First-principles data

PBE gives As on the P site in orthorhombic ordered Ta₀.₅Nb₀.₅P (space group No. 44) (x_As = 12.5%) a length of lattice vector a of 3.337 angstrom, a cell length b of 6.713 angstrom, a c lattice constant of 5.782 angstrom, a mean dopant–neighbour distance over the 6 closest atoms of 2.595 angstrom and a relative change in volume per atom of 1.293 %. PET-MAD-S 1.6 (machine-learned potential) gives Ti on the Ta site in hexagonal ordered Ta₀.₄Nb₀.₆N (space group No. 187) (1 out of 8) a ΔE_sub of -1.22 eV. PET-OMAD-S (machine-learned potential) predicts that triclinic ordered Mg₀.₂₅Zn₀.₇₅SiN₂ (space group No. 1) has a bulk modulus B of 193 GPa. PBEsol predicts that the (010) surface of orthorhombic ZrWSi (space group No. 46) (thickness t = 6.2 Å) has a surface formation energy of 3.01 J/m².